C30H28Cu2N6O12 in P-1 was studied in r2SCAN+rVV10, where its C 2p PDOS per atom integrated over occupied states equals 2.6, its VBM-referenced center of mass of the occupied C 2p partial DOS equals -5.61 eV, its O 2p PDOS per atom integrated over occupied states equals 4.8 and its VBM-referenced center of mass of the occupied O 2p partial DOS equals -3.86 eV. HfNbTe4 in P-3m1 was studied in r2SCAN+rVV10, where its Nb NQCC (absolute value) equals 61.9 MHz and its highest pure quadrupole resonance frequency of niobium equals 10.3 MHz.